Computed values

crystal & space group & system & theory & remark & result & expt. \\
\hline
TiHf$_{2}$B$_{6}$ & P6/mmm & - & mBEEF & - & volume 9.3 Å³/atom & - \\
tetragonal BaWO$_{4}$ & - & - & PBEsol & - & calculated band gap 4.61 eV & - \\
Ag$_{2}$ZnSnS$_{4}$ & I$\bar{4}$2m & +1% isotropic strain within the (001) plane & GW (G0W0@r²SCAN) & - & calculated smallest direct gap 1.310 eV & - \\
LaTi2Ir3 & P4/mmm & - & PBEsol & - & shear modulus (Hill average) 79.76 GPa; Young's modulus (Hill average) 208.4 GPa; elastic constant C11 265.9 GPa; elastic constant C12 113.6 GPa; elastic constant C13 133.6 GPa; elastic constant C33 338.2 GPa & - \\
CaY$_{2}$SnC & P4/mmm & - & rSCAN & - & formation energy -0.71 eV/atom & - \\
Cs$_{3}$Ga$_{3}$SbAs$_{2}$H$_{3}$ & R3 & - & PBE0-1/3 & - & calculated band gap 2.74 eV & - \\
Hf$_{6}$NiGe$_{2}$ & P$\bar{6}$2m & -0.5% [0001] uniaxial strain & PET-OMAD-S (machine-learned potential) & - & volume 18.5 Å³/atom & - \\
ReB2-type RuB$_{2}$ & - & - & r²SCAN & - & lattice constant a 2.911 Å; lattice constant c 7.247 Å; density 7.661 g/cm³; mean distance to the nearest neighbour 1.962 Å & RuB2 (Pmmn): density 7.567 g/cm³ (X-ray) \\
Ti$_{2}$MoRu & Fm$\bar{3}$m & - & r²SCAN & - & formation energy -0.41 eV/atom & - \\
Sc2O2Se & P-3m1 & -2% uniaxial strain along [0001] & PBEsol & without LO-TO splitting & highest zone-center phonon frequency 505 cm-1 & - \\
CaAl$_{2}$Ge$_{2}$O$_{8}$ & P$\bar{3}$ & in the SrAl$_{2}$Ge$_{2}$O$_{8}$ lattice & HSE06 & - & calculated smallest direct gap 5.553 eV & - \\
CaAl$_{2}$Se$_{4}$ & I$\bar{4}$ & - & r²SCAN & - & density 3.639 g/cm³; mean distance to the nearest neighbour 2.466 Å; lattice constant a 6.576 Å; lattice constant c 8.651 Å; mean distance from the Ca site to its 4 nearest neighbours 2.945 Å & - \\